{"formula": "sapphire (Al2O3)", "case": "pair made of a La-for-Al substitution and a missing O atom (La_Al–v_O), defect charge -1, electron spin 1/2, point symmetry ~C1", "xc": "DFT-HSE06", "integrated spin density summed over all Al sites [electrons]": 0.41, "integrated spin density summed over all La sites [electrons]": 0.34, "integrated spin density summed over all O sites [electrons]": 0.25}